Simulation summary

formula; space group; functional; atomic volume [Å³ per atom]
C₁₈H₁₀F₄I₂OS; P1̄; r2SCAN+rVV10; 12
Sc4AgIn3; P4/mmm; r²SCAN; 22
CuLa₂CsTeSe₃; Cmcm; r2SCAN+rVV10; 32
Pt₂NbTi; Cmmm; r²SCAN; 16
SnInV₆; Pm3̄; r²SCAN; 16
Mn₂MgSe₃; Immm; r²SCAN; 20
IrCu₂Na₃O₆; C2/m; r²SCAN; 10
RbDySe₂O₈; P3̄; r²SCAN; 18
Rb₂Te₂O₇; Pbam; r²SCAN; 15
NiZr₅; Cm; r²SCAN; 21
Nb₂Ag₃K₃S₈; C2/c; r2SCAN+rVV10; 27
Co4PdPt3; C2/m; r²SCAN; 13